Computed values

Rb$_{2}$CuMgAlTe$_{4}$ (space group C222) by r2SCAN+rVV10 -> bulk modulus K 26 GPa
Zr$_{5}$Se$_{8}$ (space group Cm) by r2SCAN+rVV10 -> bulk modulus K 50 GPa
ordered Hf$_{0.5}$Zr$_{0.5}$F$_{4}$ (space group C2) by DFT (r2SCAN) -> bulk modulus K 145 GPa
ScPt$_{5}$Bi$_{2}$ (space group I4/mmm) by DFT (PBEsol) -> bulk modulus K 64 GPa
Ti12Tl5C8 (space group P-6m2) by DFT (r2SCAN) -> bulk modulus K 150 GPa
CaNiSb (space group Pnma) by DFT (r2SCAN) -> bulk modulus K 77 GPa
Mo$_{2}$SiO$_{4}$ (space group Fddd) by r2SCAN+U -> bulk modulus K 123 GPa
Ca$_{8}$Sb$_{2}$Te$_{5}$ (space group Cmcm) by r2SCAN+rVV10 -> bulk modulus K 37 GPa
SrCu$_{9}$Al$_{4}$ (space group I4/mcm) by DFT (r2SCAN) -> bulk modulus K 112 GPa
HfP$_{2}$ (space group Pnma) by DFT (r2SCAN) -> bulk modulus K 137 GPa
LiBa$_{2}$ScSi$_{2}$ (space group P$\bar{4}$m2) by r2SCAN+rVV10 -> bulk modulus K 38 GPa
ZnTa$_{2}$O$_{6}$ (space group P$\bar{3}$1m) by DFT (r2SCAN) -> bulk modulus K 152 GPa
RuIr$_{2}$Zn$_{9}$ (space group I4/mmm) by DFT (r2SCAN) -> bulk modulus K 164 GPa
Ti$_{2}$Nb$_{2}$N$_{5}$ (space group Cmcm) by DFT (PBEsol) -> bulk modulus K 281 GPa
HfTa$_{2}$SiB$_{4}$ (space group P$\bar{6}$m2) by DFT (PBEsol) -> bulk modulus K 258 GPa
Bi$_{2}$OS$_{2}$ (space group P4/nmm) by r2SCAN+D4 -> bulk modulus K 70 GPa
HgBeSe$_{2}$ (space group I$\bar{4}$2d) by DFT (r2SCAN) -> bulk modulus K 63 GPa
β-NbPd3 (space group Pmmn) by DFT (r2SCAN) -> bulk modulus K 216 GPa
HfNbO3N (space group P-1) by DFT (r2SCAN) -> bulk modulus K 222 GPa
BiRe$_{2}$O$_{6}$ (space group C2/c) by r2SCAN+rVV10 -> bulk modulus K 166 GPa
NiPt4 (space group R-3m) by DFT (r2SCAN) -> bulk modulus K 250 GPa
LiSrCaMg2AlN4 (space group C2/m) by DFT (r2SCAN) -> bulk modulus K 108 GPa
IrOsSbTeS$_{2}$ (space group P2$_{1}$) by r2SCAN+rVV10 -> bulk modulus K 162 GPa
SbS (space group P2$_{1}$/c) by r2SCAN+rVV10 -> bulk modulus K 13 GPa